First-principles data

Cd3Mg3Zn2S5Se3 in Cm by mBJ → reciprocal of the direction-averaged inverse hole effective mass 0.832 m0
beta-HgS in F-43m by DFT (PBEsol) → lattice parameter a 5.894 Å, density 7.548 g/cm³, nearest-neighbor distance averaged over all atoms 2.552 Å, shortest nearest-neighbor distance 2.552 Å [experimental value: a = 5.85 Å (zincblende, 300 K), density = 7.712 g/cm³ (metacinnabar, X-ray)]
TiNbO4 in I-4m2, (100) slab, 3.9 Å slab by MACE-MPA-0 (machine-learned potential) → γ_surf 0.65 J m⁻²
InGaSe2 in P-6m2, Mg substituting for Ga, 1 in 8 by vdW-DF2 → computed width of the largest electronic gap close to EF 0.210 eV, computed HOMO-LUMO energy gap ΔEHL 0.000 eV